- Ta2W2O11 (R-3m): rVV10 (remark: doubtful) hole conductivity effective mass (directional harmonic mean) 2.211 m_e
- Ba2Cd2Au4ZnCu (C222), keeping the Ba2Cd2Au4ZnAg lattice: OFR2 (remark: doubtful) electronic density of states near the Fermi level (within about 0.2 eV) 0.373 states/eV per atom